When stannite Cu2CdSiTe4 [I-42m] (temperature: 300) is calculated with Boltzmann equation in r2SCAN, the BTE-calculated mean phonon thermal conductivity κph at 300 K using the r²SCAN functional is 4.94 W/m-K, the lattice contribution to the thermal conductivity along the least conducting axis at 300 K, calculated by solving the BTE with the r²SCAN functional is 4.27 W/m-K, the ratio of largest to smallest principal lattice thermal conductivity at 300 K from the phonon Boltzmann equation at the r²SCAN level is 1.24, the mean fractional phonon linewidth at T = 300 K from r²SCAN Boltzmann transport calculations is 1.48 % and the proportion of κL due to wave-like phonon tunnelling at 300 K (Boltzmann equation, r2SCAN) is 1.94 %.
We ran r²SCAN on Ca5Sm2Ir [R-3m] and found that its ΔHf is -0.22 eV per atom.